clean GaAs(110) slab, surface Ga atom (bonded to 3 As, and to C of the adsorbate; 0.3 Å below the adsorbate-free surface's top heavy atom) beside intact adsorbed AlMe3, coverage 0.74 per nm²; r2SCAN+rVV10; shortest Ga-As bond distance 2.46 Å; Ga-As bond length (max) 2.48 Å; d(Ga–C_ads) 2.07 Å